DFT results

At the LDA level, oxygen-deficient Hf0.5Zr0.5O2 in the antipolar Pbca phase, with 3.12% of oxygen sites empty and no charge compensation (coherent with the (111) plane of the polar phase at 0% biaxial strain, in its own most stable orientation, one SQS supercell (Hf16Zr16O62)) (remark: not checked against measurements) shows a shortest pseudocubic lattice parameter of 4.979 Å, an intermediate pseudocubic lattice parameter of 4.994 Å and a longest edge of the pseudocubic cell of 5.194 Å.
At the r²SCAN level, W_Al in corundum (Al2O3) (total magnetic moment 2 μB for q = -1 and 1 μB for q = -2) (remark: one charge is never the lowest (negative U); one charge would lose its carrier to a band; a lower state was found; this method missed its lab check) shows a (−2/−1) double acceptor level above the valence band of 7.21 eV and a (−2/−1) double acceptor level below the conduction band of -0.05 eV.
According to rev-vdW-DF2//PBE0-D3(BJ), the gas-phase reaction CH3CH2NCH2 → C2H5 + CH2N has a reaction enthalpy ΔrH at T = 298 K of 302.8 kJ mol⁻¹.
At the r2SCAN+rVV10 level, the band of the rock of CH3 bonded to C (mixed with the bend of CH bonded to two C and Ru; 2 modes per cell) at the reacting site after the step Ru(EtCp)2 → C14H17Ru* + H* (Ru(EtCp)2 dissociates at a C-H bond of an ethyl's CH3) on clean Ir(111) (lateral cell size 1.0 nm²) (remark: such values missed their lab check in r2SCAN+rVV10; the product may have lower forms) shows a harmonic vibrational frequency (intensity-weighted average) of 1066 cm⁻¹.
According to r²SCAN, near-interfacial V_O defect containing 2 added H atoms, a-SiO2 on a-InGaZnO4 (within non-crystalline InGaZnO4, 6.3 Å from interface no. 2) (remark: one site in one model; shallow levels aren't counted; the passivant doesn't stay bonded at the defect; includes a wider rearrangement of the stack; its depth differs with its charge) has a Fermi-level-independent charge state in the band gap of amorphous InGaZnO4 of 4 e.
At the B3LYP-D4/C-PCM level, the first intermediate in the aqueous oxidation of the Si-Si bond of Si(OH)3-SiH2PH2 (a cluster model of phosphorus-doped silicon) by H2O2 (3 further explicit waters, etchant at 1 mol/L, multistep oxidation; at this point: adduct) shows a d(Si–Si) for the bond to the leaving group of 2.375 Å.
According to r2SCAN with HSE06 band edges, Pt_Nb in zeta-Nb2O5 (remark: such peaks were too low in GaN) has an emission peak energy for radiative electron capture in charge state 0 of 1.56 eV.
According to LAK on r2SCAN geometries, Ta-substituted cubic SrTiO3 (Pm-3m) ([Ta] = 6.2×10²⁰ cm⁻³, 3.7% of Ti sites) (periodically repeated neutral dopants, lattice constants fixed at the undoped r2SCAN values, no SOC) (remark: the same calculation in HSE06 missed its lab check; forms that distort the whole host were lower) has a Fermi energy EF above the valence-band maximum (VBM) of 2.675 eV, an optical effective mass of the conduction electrons of 0.744 m_e and an unscreened Drude plasma energy of 1.07 eV.